At the DFT (r2SCAN) level, Nb4VMo3 in Pmmm shows a Nb 4d contribution to N(E<sub>F</sub>) in states per eV per Nb atom of 0.58, a V 3d contribution to N(E<sub>F</sub>) in states per eV per V atom of 1.19 and a Mo 4d contribution to N(E<sub>F</sub>) in states per eV per Mo atom of 0.59.